Calculated properties

La2Lu2SiGeO (Cmcm)
functional: DFT (r2SCAN)
theoretical density: 7.609 g/cm³
⟨dNN⟩: 2.633 angstrom
a: 6.333 angstrom
cell length b: 16.20 angstrom
unit-cell parameter c: 6.334 angstrom

tetragonal Sc5Bi4S (I4/mmm)
functional: DFT (r2SCAN)
theoretical density: 7.136 g/cm³
⟨dNN⟩: 2.826 angstrom
a: 4.166 angstrom
unit-cell parameter c: 29.30 angstrom
⟨dNN⟩ (S site, 6-fold coordination): 2.825 angstrom

monoclinic VMnSe5 (P21/m)
functional: r2SCAN+rVV10
theoretical density: 5.529 g/cm³
⟨dNN⟩: 2.436 angstrom
a: 9.052 angstrom
cell length b: 3.560 angstrom
unit-cell parameter c: 10.23 angstrom
interaxial angle β in the conventional cell: 114.2 °

tetragonal MgCd3S4 (I-42m)
functional: hybrid DFT (HSE06)
theoretical density: 4.104 g/cm³
⟨dNN⟩: 2.488 angstrom
a: 5.831 angstrom
unit-cell parameter c: 11.66 angstrom
⟨dNN⟩ (Mg site, 4-fold coordination): 2.451 angstrom

SnZn4SeTe4 (I4/mmm)
functional: DFT (r2SCAN)
theoretical density: 6.665 g/cm³
⟨dNN⟩: 2.853 angstrom
a: 4.074 angstrom
unit-cell parameter c: 29.11 angstrom
⟨dNN⟩ (Zn site, 6-fold coordination): 2.885 angstrom

HgI (F-43m), at 0.5 GPa
functional: r2SCAN+D3(BJ)
theoretical density: 6.066 g/cm³
⟨dNN⟩: 3.076 angstrom
minimum distance from Hg to any other atom: 3.076 angstrom
expt.: HgI (tetragonal, I4/mmm) at ambient pressure: density 7.7 g/cm³

trigonal Cs2Li4UO6 (P-3m1)
functional: hybrid DFT (HSE06)
theoretical density: 5.441 g/cm³
⟨dNN⟩: 2.231 angstrom
a: 6.175 angstrom
unit-cell parameter c: 5.800 angstrom
⟨dNN⟩ (Cs site, 3-fold coordination): 2.838 angstrom

triclinic niobia (P-1)
functional: HSE06+D3
theoretical density: 4.765 g/cm³
⟨dNN⟩: 1.888 angstrom
a: 3.811 angstrom
cell length b: 5.207 angstrom
unit-cell parameter c: 5.565 angstrom
⟨dNN⟩ (Nb site, 4-fold coordination): 1.935 angstrom
expt.: Nb2O5 (monoclinic): density 4.6 g/cm³

orthorhombic Na2HgSnS2Te2 (Fmm2)
functional: DFT (r2SCAN)
theoretical density: 4.386 g/cm³
⟨dNN⟩: 2.613 angstrom
a: 8.392 angstrom
cell length b: 9.001 angstrom
unit-cell parameter c: 13.72 angstrom
⟨dNN⟩ (Na site, 4-fold coordination): 2.896 angstrom

tetragonal IrPtAg3Al5 (P4mm)
functional: DFT (r2SCAN)
theoretical density: 9.090 g/cm³
⟨dNN⟩: 2.730 angstrom
a: 2.885 angstrom
unit-cell parameter c: 18.56 angstrom
⟨dNN⟩ (Ag site, 14-fold coordination): 3.003 angstrom

Pd6CoPtNi4 (Amm2)
functional: DFT-PBEsol
theoretical density: 11.97 g/cm³
⟨dNN⟩: 2.596 angstrom
a: 2.682 angstrom
cell length b: 5.327 angstrom
unit-cell parameter c: 21.90 angstrom
⟨dNN⟩ (Pd site, 12-fold coordination): 2.643 angstrom

cubic Pd2Sn3Pb (Pn-3m)
functional: DFT (r2SCAN)
theoretical density: 9.125 g/cm³
⟨dNN⟩: 2.841 angstrom
a: 6.561 angstrom
⟨dNN⟩ (Pd site, 8-fold coordination): 2.841 angstrom